DFT results

Formula; System; Theory; Remark; Result
Zn at the coincidence interface of Cu(111) with bcc Ta(110); one solute atom per 0.78 nm², matched at 14:10 surface cells, rotated by 10.2°, Ta strained by 3.1% and -2.7%; r2SCAN; "this method missed its lab check; an idealized interface, with no sites tried inside the Ta; the conductor would break within itself first"; "Rice-Wang ΔW_sep per solute, solute retained on the cleaved Ta surface (< 0 embrittling) 0.10 eV; change in the Griffith work of interfacial separation due to the solute (solute on the Ta fracture surface) 0.02 J/m²"
Ni at the coincidence interface of Cu(111) with β-Si3N4(0001); one solute atom per 0.50 nm², matched at 9:1 surface cells, rotated by 0°, Si3N4 strained by -0.3% and -0.3%; RPBE; "the same calculation in r2SCAN missed its lab check; an idealized interface, with no sites tried inside the Si3N4; the conductor would break within itself first; the fracture surfaces are metastable; includes a transfer of charge that parted faces wouldn't have"; Rice-Wang embrittlement energy per solute atom, signed negative for embrittlers and positive for cohesion enhancers, solute ending up on the Si3N4 fracture surface 0.87 eV
Sn-doped Σ19 (116)[1-10] symmetric tilt grain boundary in bcc Mo; 1 solute atom per 0.61 nm²; PBEsol; only its sign in r2SCAN was checked against measurements; Rice-Wang strengthening energy per solute atom (positive = strengthening, negative = embrittling), solute in its most stable site on either fracture surface -1.61 eV
Al on the Mo site at the (112)[1-10] symmetric tilt grain boundary in C11b MoSi2; 1 solute atom per 0.82 nm²; PBEsol; not checked against measurements; Rice-Wang strengthening energy per solute atom (positive = strengthening, negative = embrittling), solute in its most stable site on either fracture surface -1.91 eV
S substituting for Si at the coincidence interface of tetragonal MoSi2(110) with Ta-terminated WC-type TaN(0001); one solute atom per 0.71 nm², matched at 4:9 surface cells, rotated by 0.1°, TaN strained by 2.8% and 2.5%; PBEsol; "the same calculation in r2SCAN missed its lab check; an idealized interface, with no sites tried inside the TaN; the conductor would break within itself first"; Rice-Wang embrittlement energy per solute atom, signed negative for embrittlers and positive for cohesion enhancers, solute ending up on the TaN fracture surface -3.04 eV
S substituting for Si at the coincidence interface of tetragonal MoSi2(110) with Ti(0001); one solute per 0.71 nm² of interface, lattice-matched at 4:9 surface cells with a 0.1° twist, mismatch strain of 2.8% and 2.5% taken up by Ti; r2SCAN; "this method missed its lab check; an idealized interface, with no sites tried inside the Ti; a lower structure may exist; a lower, rearranged form isn't counted; the conductor would break within itself first"; "Rice-Wang embrittlement energy per solute atom, signed negative for embrittlers and positive for cohesion enhancers, solute ending up on the MoSi2 fracture surface -0.83 eV; change in work of separation per unit area, solute on the MoSi2 fracture surface -0.19 J/m²"
interstitial B at the (131) twin grain boundary in C54-phase TiSi2; one solute atom per 0.73 nm², Miller indices for the setting with short a, intermediate b and long c; RPBE; not checked against measurements; free-surface minus interface segregation energy per solute atom (Rice-Wang, negative = embrittling), with the solute at its as-cleaved surface site 0.53 eV
Bi at the coincidence interface of Cu(111) with two sheets of graphene; 0.66 nm² per solute atom, 12:13 coincidence of surface unit cells, 16.1° in-plane rotation, strain in graphene of -1.5% and -1.5%; r²SCAN+rVV10; "the same calculation in r2SCAN missed its lab check; an idealized interface, with no sites tried inside the graphene"; "Rice-Wang ΔW_sep per solute, solute retained on the cleaved Cu surface (< 0 embrittling) -0.61 eV; change in the Griffith work of interfacial separation due to the solute (solute on the Cu fracture surface) -0.15 J/m²"
Si at the coincidence boundary between Mo (110) and hexagonal wurtzite AlN (000-1) terminated by N; areal solute density 1/0.84 nm⁻², commensurate 6:5 surface cells, θ = 19.5°, ε(AlN) = 1.4%, -0.6%; RPBE; "the same calculation in r2SCAN missed its lab check; an idealized interface, with no sites tried inside the AlN; includes a transfer of charge that parted faces wouldn't have"; Rice-Wang embrittlement energy per solute atom, signed negative for embrittlers and positive for cohesion enhancers, solute ending up on the AlN fracture surface -2.80 eV
substitutional As on the Si site at the Si-terminated CoSi2(111)/Ru(0001) coincidence interface; one solute per 0.86 nm² of interface, lattice-matched at 7:13 surface cells with a 5.2° twist, mismatch strain of 2% and 2% taken up by Ru; RPBE; "the same calculation in r2SCAN missed its lab check; an idealized interface, with no sites tried inside the Ru; the conductor would break within itself first"; Rice-Wang embrittlement energy per solute atom, signed negative for embrittlers and positive for cohesion enhancers, solute ending up on the CoSi2 fracture surface -1.18 eV
Al at the coincidence-site interface formed by joining Cu(111) to Mo(110); one solute per 1.11 nm² of interface, lattice-matched at 10:8 surface cells with a 5.3° twist, mismatch strain of 0.3% and -1.7% taken up by Mo; PBEsol; "the same calculation in r2SCAN missed its lab check; an idealized interface, with no sites tried inside the Mo; the conductor would break within itself first"; Rice-Wang ΔW_sep per solute, solute retained on the cleaved Cu surface (< 0 embrittling) -0.01 eV
interstitial F at the (211) twin boundary in θ-CuAl2; 1 solute atom per 0.74 nm²; r2SCAN; not checked against measurements; "free-surface minus interface segregation energy per solute atom (Rice-Wang, negative = embrittling), with the solute at its as-cleaved surface site -0.80 eV; change in work of separation per unit area (solute left in its as-cleaved position) -0.17 J/m²; free-surface segregation energy from an interstitial site in bulk CuAl2 (negative if bound), solute left where the cleavage finds it -1.27 eV"
W impurity at the Mo(110)/bcc-Ta(110) coincidence-site-lattice interface; one solute per 0.63 nm² of interface, lattice-matched at 9:8 surface cells with a 19.5° twist, mismatch strain of 1.1% and 1.1% taken up by Ta; PBEsol; "the same calculation in r2SCAN missed its lab check; an idealized interface, with no sites tried inside the Ta; an atom of the conductor has entered the other material"; Rice-Wang ΔW_sep per solute, solute retained on the cleaved Mo surface (< 0 embrittling) 0.00 eV
nitrogen atom in an interstitial hole at the Σ5 (310)[001] symmetric tilt coincidence-site-lattice boundary in CsCl-structure RuAl; 1 solute atom per 0.84 nm²; PBEsol; not checked against measurements; free-surface minus interface segregation energy per solute atom (Rice-Wang, negative = embrittling), with the solute at its as-cleaved surface site -0.54 eV
Al-site Si at the Σ11 (113) symmetric grain boundary ([1-10] tilt axis) of L12-type Al3Sc; 1 solute atom per 1.11 nm²; PBEsol; not checked against measurements; Rice-Wang strengthening energy per solute atom (positive = strengthening, negative = embrittling), solute in its most stable site on either fracture surface -0.45 eV
Cl at the fcc Cu Σ13 (510)[001] symmetric tilt boundary; 1 solute atom per 0.98 nm²; r2SCAN; only its sign was checked against measurements; "Rice-Wang strengthening energy per solute atom (positive = strengthening, negative = embrittling), solute in its most stable site on either fracture surface -2.83 eV; Δ(2γ_int), solute at its most stable site on either fracture surface -0.46 J/m²"